Computed values

[r²SCAN] V2SiP2S2 (P-6m2): average DOS within approximately ±0.2 eV of the Fermi level = 0.448 states/eV per atom
[r²SCAN] SnHg5S3TeSe2 (Cm): mean distance between the mercury site and the 6 closest atoms = 2.984 Å
[r²SCAN] Ta2Pt9Ni (P4/mmm) (remark: doubtful): Hill-averaged shear modulus GH = 104.0 GPa, isotropic Young's modulus in the Voigt–Reuss–Hill (VRH) scheme = 274.8 GPa, C11 = 359.8 GPa, C12 = 205.6 GPa, C13 = 206.2 GPa, C33 = 346.4 GPa
[vdW-DF3-opt2] Zr4WN4 (I4/m) (remark: doubtful: it includes the strain energy of another functional's geometry): E_f = -1.60 eV atom⁻¹
[SCAN+rVV10] Sr2YO3 (P-3m1), P3m1 order with 17% unlike pairs (remark: doubtful: it includes the strain energy of another functional's geometry): total energy with respect to the P-3m1 configuration with 33% unlike-atom pairs = 11.69 meV atom⁻¹
[r2SCAN+D3(BJ)] epsilon-Bi2O3: reciprocal of the direction-averaged inverse hole effective mass = 0.852 m_e
[LDA] In4Ga2Se5S (P3m1), uniaxial [1-100] strain of +2.4%: calculated smallest valence-to-conduction band gap at the same k-point = 0.195 eV
[PBEsol] MgCdMn2Te4 (R3m) (remark: not the ground state): Hill-averaged shear modulus GH = 11.59 GPa, isotropic Young's modulus in the Voigt–Reuss–Hill (VRH) scheme = 31.73 GPa, C11 = 59.51 GPa, C12 = 33.45 GPa, C13 = 29.09 GPa, C33 = 60.43 GPa
[PBEsol] Y2TiN3 (Cmmm): lowest zone-centre optic mode frequency (negative when imaginary) = -208.5 cm⁻¹
[PET-OMat-S (machine-learned potential)] Ti2Rh4NiPd (Cmmm): lowest zone-centre optic mode frequency (negative when imaginary) = 108.6 cm⁻¹
[LDA] HfVSn2S8 (P3m1), (0001) plane strained biaxially by -0.5%: average DOS within approximately ±0.4 eV of the Fermi level = 0.253 states/eV per atom, spin polarization near EF = 69.19 %, largest atomic spin magnetic moment = 1.075 μB
[PBEsol] antiperovskite Sr3GeO (Pnma), (001) plane strained biaxially by +1.5%: calculated smallest valence-to-conduction band gap at the same k-point = 0.334 eV
[r²SCAN] MgTaRh2 (Fm-3m): mean atomic volume = 15.3 A^3/atom
[r2SCAN+SOC] ZrW2 (P6_3/mmc), in the unit cell of TiW2: calculated bandgap = 0.00 eV [observed: unstrained ZrW2 (Fd-3m): band gap = 0 eV (a metal, no gap)]
[HSE06] In2Al3N4P (I-4m2), in the unit cell of Ga2Al3N4P (remark: doubtful): calculated smallest valence-to-conduction band gap at the same k-point = 1.016 eV
[revTPSS] KLaSn2O6 (P4/mmm): mean atomic volume = 13.7 A^3/atom
[LDA] FeNi5 (Pmmm), applied [001]–[010] shear of +1.12%: total magnetic moment per atom = 0.94 Bohr magnetons per atom
[GLLB-SC] Pb2CaB6O12 (R-3), (0001) plane strained biaxially by -2.25%: CBM effective mass = 1.99 m_e
[HSE06] fcc Ir (Fm-3m): average DOS within approximately ±0.2 eV of the Fermi level = 0.661 states/eV per atom, average vF = 10.36 10⁵ m/s
[CHGNet 0.3.0 (machine-learned potential)] Mg2Cd3S5 (I-4m2): B0 = 50 GPa
[LDA] AuSi4Sb2 (C2/m), (001) plane strained biaxially by -1%: average DOS within approximately ±0.2 eV of the Fermi level = 0.316 states/eV per atom, E_strain = 2.245 meV atom⁻¹, mean in-plane stress (negative in compression) = -1.789 GPa
[r²SCAN] HfO2 (Pca2_1), uniaxial [001] strain of -0.75%: reciprocal of the direction-averaged inverse hole effective mass = 1.949 m_e, E_strain = 0.693 meV atom⁻¹, tension-positive uniaxial stress = -2.659 GPa
[PBEsol+D3(BJ)] C5H8BrIN2OS (P-1) (remark: doubtful: it includes the strain energy of another functional's geometry): E_f = -0.35 eV atom⁻¹
[PBEsol] ZnH12TeO9 (R3) (remark: doubtful): reciprocal of the direction-averaged inverse hole effective mass = 2.874 m_e
[r²SCAN] Lu3IrCo2 (P-3m1): total magnetic moment per atom = 0.17 Bohr magnetons per atom
[PBEsol] Ba3In2O6 (I4/mmm), (001) plane strained biaxially by -1.6%: E_onset (α = 10 μm⁻¹) = 3.652 eV, refractive index at 589 nm = 2.101, extinction coefficient κ (λ = 589 nm) = 0.278, refractive index at 193 nm = 2.277, extinction coefficient κ (λ = 193 nm) = 1.244
[BEEF-vdW] Pb6SiGeO2 (P4/mmm) (remark: without LO-TO splitting): highest Γ-point phonon frequency = 330 cm⁻¹
[r²SCAN] Mg2In6N (Fm-3m) (remark: without LO-TO splitting): highest Γ-point phonon frequency = 181 cm⁻¹
[PET-OMat-S (machine-learned potential)] NaCa3Ta4N8 (R-3m), uniaxial [11-20] strain of +0.75%: mean atomic volume = 12.2 A^3/atom
[PBEsol] CuInSn (R-3m): E_f = 0.05 eV atom⁻¹
[HSE06+D3] C6H14N4O6 (P21/c): calculated bandgap = 4.75 eV
[r²SCAN] LaCuInGa2 (Imm2): unit-cell parameter a = 4.321 Å, lattice constant b = 4.391 Å, lattice parameter c = 10.89 Å, mass per unit volume = 7.344 g cm⁻³, mean nearest-neighbour (NN) spacing = 2.616 Å